DFT results

Formula  Symmetry  Method  Result
A15 Mo3Si  -  r²SCAN  nearest-neighbour spacing d(Mo–Mo) 2.44 Å; minimum molybdenum–silicon bond distance d_min 2.73 Å
Ga4BiAs3  P-43m  r2SCAN+rVV10  minimum gallium–arsenic bond distance d_min 2.48 Å; minimum gallium–bismuth bond distance d_min 2.63 Å
Cu2Ga2Te3Se  C2  r2SCAN+rVV10  minimum copper–selenium bond distance d_min 2.41 Å; minimum gallium–selenium bond distance d_min 2.46 Å; minimum copper–tellurium bond distance d_min 2.55 Å
MgSb2O6  P4_2/mnm  r²SCAN  minimum antimony–oxygen bond distance d_min 1.98 Å; minimum magnesium–oxygen bond distance d_min 2.05 Å